SbVO4 (space group I4_1/a, no. 88) by r²SCAN → ΔEf -1.97 eV atom⁻¹
Cu4Ag5 (010) (space group Fmm2, no. 42), thickness t = 5.9 Å by PBEsol → surface energy per unit area 1.20 J m⁻²
Sn2Co (space group I4/mcm, no. 140), Ti at the Co position, 1 of 8 replaced by AM05 (remark: doubtful: it includes the strain energy of another functional's geometry) → substitution energy E_sub -0.12 eV
CoAgAl2 (space group I-4m2), (100) surface, 9.1 Å film by LDA (remark: doubtful: it includes the strain energy of another functional's geometry) → surface energy per unit area 1.84 J m⁻²
AlRu2P (100) (space group Cmcm, no. 63), thickness t = 4.6 Å by r²SCAN+rVV10 → electronic DOS in a window of about ±0.2 eV centered on the Fermi energy 0.704 states/eV per atom
Y4ZrN5 (space group I4/m), neutral Y vacancy, 30-atom cell, from the pure elements by optB88-vdW (remark: doubtful: it includes the strain energy of another functional's geometry) → defect formation energy 5.13 eV
PtGaSi (space group P4/nmm), (101) surface, 10.1 Å film by r²SCAN+rVV10 (remark: doubtful: it includes the strain energy of another functional's geometry) → surface energy per unit area 1.22 J m⁻²
L12 Ir3Ti (space group Pm-3m, no. 221) by vdW-DF2 → electronic DOS in a window of about ±0.4 eV centered on the Fermi energy 0.742 states/eV per atom
AlWO4 (space group Cmmm, no. 65), La at the W position, 1 of 4 replaced by PBEsol (remark: doubtful: the average over energy may be far from the value at the Fermi level itself, and can even change the other way) → electronic DOS in a window of about ±0.4 eV centered on the Fermi energy 0.119 states/eV per atom
SrSb2O6 (space group C2/m) by PET-OMAD-S+D3(BJ) (machine-learned potential) → bulk modulus B 88 GPa
Zn4Rh2Mg3 (100) (space group C2/m, no. 12), thickness t = 12.5 Å by r²SCAN+SOC (remark: doubtful: it includes the strain energy of another functional's geometry) → surface energy per unit area 1.49 J m⁻²
In3PAsSb (space group Pm, no. 6), Si at the As position (site 1 of 2), 1 of 4 replaced by TM → substitution energy E_sub 1.30 eV
Zr3N4 (space group R-3m, no. 166) by PBEsol → calculated smallest valence-to-conduction band gap at the same k-point 1.033 eV [observed: Zr3N4 (cubic Th3P4 type, I-43d): band gap 1.6 eV (direct; spectroscopy combined with theory, soft X-ray spectroscopy)]
ZnZr3P (space group Cmcm, no. 63) by PET-OMAD-S (machine-learned potential) → ΔEf -0.72 eV atom⁻¹
Al2Cu3Y2 (space group C2/m, no. 12) by PBEsol → bulk modulus B 90 GPa
Al2GaN2P (11-20) (space group P3m1, no. 156), thickness t = 5.0 Å by r²SCAN → electron affinity 4.05 eV